Simulation summary

Task: estimate the DFT-PBEsol result for GaAl2PSb2 (#156).
Answer: formation energy -0.14 eV atom⁻¹

Q: What does PET-OMat-S (machine-learned potential) give for K4Na2Li2Te3Se (#42)?
A: The formation energy is -1.05 eV atom⁻¹.